Calculated properties

amorphous InGaZnO4 of low density (5.24 g/cm³), In atom (bonded to 6 O at 2.05 to 2.50 Å), defect-free, quenched sample 8
functional: r2SCAN meta-GGA
remark: such values missed their lab check, which had only other elements; a learned potential made the glass
¹¹⁵In quadrupole coupling C_Q (eQV_zz/h): 319 MHz
asymmetry parameter of the nuclear quadrupole interaction: 0.64